[HSE06] SrRuTeO6 (space group P-31m, #162): theoretical band gap Eg = 0.00 eV
[SOGGA] C12H4F4Cl2O2 (space group P-1), at 1 GPa: theoretical minimum direct band gap = 1.181 eV